Calculated properties

According to hybrid DFT (HSE06), the (001) surface of Au5Ag6Sn intermetallic (Immm, No. 71) (film 6.1 angstroms in thickness) (remark: doubtful) has a DOS within ~0.2 eV of EF of 0.254 states/eV per atom. According to r2SCAN+rVV10+SOC, a Na_Ca center in calcium nickel oxide (CaNiO3) (R-3c, No. 167) (1 out of 8) has a substitutional energy of 5.3 eV. According to r2SCAN+D3(BJ)-ATM, an In_Si center (site 1 of 2) in Mo2TiSi2C5 (P3m1, No. 156) (1 out of 8) has a substitutional energy of 2.5 eV. At the DFT (r2SCAN) level, the (100) surface of LaTiIr2Ga intermetallic (I-4m2, No. 119) (film 6.1 angstroms in thickness) shows a DOS within ~0.2 eV of EF of 0.612 states/eV per atom. At the DFT-LDA level, an Ir_Pt center (site 1 of 3) in platinum sulfide (PtS) (P42/m, No. 84) (1 out of 16) (remark: doubtful: it includes the strain energy of another functional's geometry) shows a substitutional energy of 1.6 eV. At the DFT-LDA level, a Sb_Pb center (site 7 of 9) in Pb5Ge3O11 (P3, No. 143) (1 out of 15) (remark: doubtful) shows a substitutional energy of 1.8 eV. When undoped ZnTa2O6 (Pbcn) is measured, the band gap is 4.36 eV. At the hybrid DFT (HSE06) level, a Ru_Ta center in zinc tantalum oxide (ZnTa2O6) (P42/mnm, No. 136) (1 out of 8) shows a calculated largest Eg near the Fermi energy of 2.517 eV, a calculated HOMO-LUMO gap of 2.517 eV, a total spin magnetic moment of the cell of 3 μB and a highest spin moment of any atom of 1.849 μB. At the DFT (PBEsol) level, Ti8CoRhAl6 intermetallic (P1, No. 1) shows an avg. distance from Rh to its 12 NNs of 2.756 Å.